Crystal, Space group, System, Method, Computed VBM–CBM gap [eV], expt.
beta-Si3N4, P63/m, "+2.25% biaxial strain in the (11-20) plane, other dimensions held", PBE0@PBE, 6.11, unstrained Si3N4 (amorphous): band gap 5.0 eV (stoichiometric)